Calculated properties

crystal, symmetry, functional, formation energy [eV per atom]
Lu3AlO6, R-3, r²SCAN+rVV10, -3.75
Ti6Ga2C, P-3m1, PBEsol, -0.51
Sr5Cu2O8, I4/mmm, r2SCAN, -2.27
FeKO4P, #14, r²SCAN+U, -2.32
Al31BN32, P-43m, r2SCAN, -1.57
Hf3In4, #127, PBEsol, -0.09
S2Zr9, #141, r2SCAN, -0.69
MoNZr, #129, LDA, -1.40
Mg4Se5Zn, #36, r²SCAN+rVV10, -1.32
NbO48Sr16Ta7Y8, #87, r2SCAN, -3.45
MnO8Sn2Sr2, #12, r²SCAN+U, -2.40
barium bromoiodide (BaIBr), #62, r²SCAN+rVV10, -2.37